First-principles data

NiSi [Pnma], interstitial Sn; PBEsol on r²SCAN geometries (remark: not checked against measurements; it pushes an atom of Ni off its site); dissolution energy of Sn, referenced to bulk Sn 4.22 eV
second transition state in the aqueous cleavage of the Si-O bond of SiF2-O in the ring SiF2O(SiH2O) (a cluster model of strained SiO2) by water, 3 further explicit waters, in pure water, associative path; at this point: H transfer; B3LYP-D4/C-PCM; Si–O distance to the leaving group 1.806 angstrom; magnitude of the imaginary vibrational frequency 435 cm^-1